Crystal & Symmetry & Functional & Result \\
\hline
Pt4AgGe & P-1 & r²SCAN & mass density 17.03 g/cm3; decomposition energy (negative if stable) 30 meV atom⁻¹; crystal binding energy relative to isolated atoms 5.12 eV per atom; density of states at the Fermi level 0.42 per eV per atom \\
PdBa & Fm-3m & r²SCAN+rVV10 & mass density 6.25 g/cm3; crystal binding energy relative to isolated atoms 3.76 eV per atom; density of states at the Fermi level 0.026 per eV per atom \\